| Crystal | Space group | System | Functional | Remark | Result |
|---|---|---|---|---|---|
| hexagonal GaN | - | point defect Ta_i, charge +3, atom: Ga with 3 N at 1.93 to 2.01 Å, 1 Ta at 2.42 Å and 5 Ga at 2.45 to 2.49 Å, part of the defect | r²SCAN | metastable, as the same atoms form a lower defect | Bader charge of Ga (ground state) 0.86 e; change in the Bader charge of Ga (from the perfect crystal) -0.75 e |
| ZB GaAs | - | nearest-neighbor O_As–Sn_Ga pair, charge state 0 | r²SCAN | - | Bader charge of Ga (mean over 3 atoms 2.5 Å from the defect's centre) 0.90 e; Bader charge of As (mean over 3 atoms 3.6 Å from the defect's centre) -0.70 e; Bader charge of As (mean over 5 atoms 3.9 Å from the defect's centre) -0.67 e; Bader charge of As (mean over 3 atoms 4.6 Å from the defect's centre) -0.66 e; Bader charge of Ga (mean over 3 atoms 5.7 Å from the defect's centre) 0.67 e |
| zinc-blende GaSb | F-43m, no. 216 | point defect Te_Sb, charge +1, atom: Ga with 3 Sb at 2.64 to 2.65 Å and 1 Te at 2.76 Å, 2.8 Å from the defect | r²SCAN | - | Bader charge of Ga (ground state) 0.37 e; change in the Bader charge of Ga (from the perfect crystal) 0.06 e |